[HSE06] As1 F6 K2 Tl1 (P1): theoretical smallest valence-to-conduction band separation at the same k-point = 5.45 eV, theoretical electronic band gap E_g with SOC included = 5.04 eV, theoretical direct gap E_g,dir with spin-orbit coupling included = 5.28 eV
[r2SCAN] NH4NaLi2(SO4)2 (C2): theoretical smallest valence-to-conduction band separation at the same k-point = 6.04 eV
[HSE06] B2 S6 Sr3 (C2/m): theoretical smallest valence-to-conduction band separation at the same k-point = 3.24 eV, theoretical electronic band gap E_g with SOC included = 3.00 eV
[HSE06] C12H16N6O6 (P2_1/c): theoretical smallest valence-to-conduction band separation at the same k-point = 3.05 eV, theoretical electronic band gap E_g with SOC included = 3.05 eV
[r2SCAN] B3 Ca4 O10 Yb1 (Cm): theoretical smallest valence-to-conduction band separation at the same k-point = 0.93 eV, theoretical electronic band gap E_g with SOC included = 0.77 eV
[r2SCAN] Ga1 Ir1 Li4 O6 (C2): theoretical smallest valence-to-conduction band separation at the same k-point = 0.16 eV, theoretical electronic band gap E_g with SOC included = 0.06 eV
[HSE06] Ag1 O8 W2 Y1 (P1): theoretical smallest valence-to-conduction band separation at the same k-point = 3.64 eV, theoretical electronic band gap E_g with SOC included = 3.41 eV, theoretical direct gap E_g,dir with spin-orbit coupling included = 3.55 eV
[HSE06] Fe2 Sc1 Si2 (Pbcm): theoretical smallest valence-to-conduction band separation at the same k-point = 0.37 eV